First-principles data

Crystal, System, Functional, Remark, Result
clean Ge(100)-p(2×2) surface with asymmetric dimers, "surface Ge atom (bonded to 3 Ge, and to Si of the adsorbate; 0.4 Å below the adsorbate-free surface's top heavy atom) beside the adsorbed product of the step SiH3(NiPr2) → SiH3* + NiPr2*, at a coverage of 0.78/nm²", r²SCAN ΔSCF on r²SCAN+rVV10 geometries, "its lab check passed, but had no case like this; a 3p hole stands in for the 3d one; the product may have lower forms", "core-level Ge 3d5/2 binding energy (from the vacuum level of the adsorbate-free surface, calibrated to one measured line) 33.67 eV; core-level Ge 3d5/2 binding-energy shift (relative to the substrate's own line) -0.13 eV; initial-state part of the Ge 3d5/2 shift (relative to the substrate's own line) -0.24 eV; final-state (screening) part of the Ge 3d5/2 shift (relative to the substrate's own line) 0.11 eV"
"Si0.5Ge0.5(100)-(2×1), with one Cl on each dimer atom", "surface Ge atom (bonded to Cl and 2 Ge, and to F of the adsorbate; 2.1 Å below the adsorbate-free surface's top heavy atom) beside reacted XeF2 (split into Xe (with no bond to the surface), F (on Ge and Si) and F (on Si)), coverage 0.82 per nm²", PBEsol ΔSCF on r²SCAN+rVV10 geometries, "its lab check passed, but had no case like this; one random arrangement of the alloy; a 3p hole stands in for the 3d one; other products may be lower", "core-level Ge 3d5/2 binding energy (from the vacuum level of the adsorbate-free surface, calibrated to one measured line) 36.51 eV; core-level Ge 3d5/2 binding-energy shift (relative to the substrate's own line) 1.55 eV"